1. Pt2Si3 in P63/mmc, neutral Pt vacancy, 30-atom cell, Si-rich: DFT (PBE) (remark: doubtful: it includes the strain energy of another functional's geometry) defect formation energy 0.78 eV
2. CsCl in Cmmm, S-on-Cl substitution, 25% S-doped, under -3% (110) epitaxial strain: PBE+D3(BJ) net spin moment of the cell 1 μB, largest spin moment on one atom 0.534 μB
3. Pb<sub>2</sub>Si<sub>3</sub>Ge<sub>5</sub> in C2: r2SCAN meta-GGA density 5.780 g/cm³, mean distance to the nearest neighbour 2.467 Å, lattice constant a 12.96 Å, lattice constant b 5.843 Å, lattice constant c 9.170 Å, β of the conventional cell 134.5 °
4. InScO3 in R32, neutral Sc vacancy, 40-atom cell: r2SCAN meta-GGA net spin moment of the cell 3 μB, largest spin moment on one atom 0.512 μB
5. NaLi3I4 in Pm-3m: rSCAN (remark: doubtful: it includes the strain energy of another functional's geometry) energy of mixing from NaI and LiI in the Fm-3m structure 15.24 meV/atom
6. InPS<sub>4</sub> in I-4, neutral missing In atom, 30-atom host supercell: DFT (PBEsol) (remark: doubtful) net spin moment of the cell 0.999 μB, largest spin moment on one atom 0.210 μB
7. Pt<sub>10</sub>Cd<sub>2</sub>AsP in I4/mmm: DFT (PBEsol) (remark: doubtful) density of states within about 0.4 eV of the Fermi level 0.429 states/eV per atom
8. MgZnSe<sub>2</sub> in P3m1, neutral antisite Se on the Zn sublattice, 36-atom host supercell: DFT (PBE) mean outward shift of the defect site's first shell of neighbours 0.212 Å, largest shift of a host atom 0.250 Å
9. Sc<sub>3</sub>InO<sub>6</sub> in R3: DFT (PBE) bulk modulus 168 GPa
10. HfZrO4 in Pc, (010) surface, 10.5 Å film: revTPSS computed smallest direct gap 4.229 eV
11. Heusler Ni<sub>2</sub>MnSn in Fm-3m, (110) facet, d<sub>slab</sub> = 8.6 Å: DFT (PBE) net moment 1.08 μB per atom
12. Sc<sub>2</sub>Ti<sub>2</sub>O<sub>7</sub> in C2/m: HSE03 computed band gap 5.09 eV
13. ZrTiS<sub>2</sub>Se<sub>2</sub> in Pm: DFT-LDA density of states within about 0.4 eV of the Fermi level 0.189 states/eV per atom
14. InAlAsSb in P3m1, Pb-on-In substitution, 1 of 9 replaced: DFT (PBEsol) (remark: doubtful) net spin moment of the cell 0.196 μB, largest spin moment on one atom 0.015 μB
15. Ga<sub>2</sub>Al<sub>2</sub>N<sub>2</sub>AsP in P2: DFT-LDA (remark: doubtful) density of states within about 0.4 eV of the Fermi level 0.092 states/eV per atom
16. NbSi<sub>2</sub>C<sub>3</sub> in P3m1, neutral missing Si atom (site 1 of 2), relative to the pure elements, supercell of 24 atoms: MS2 (remark: doubtful: it includes the strain energy of another functional's geometry) defect formation energy 5.57 eV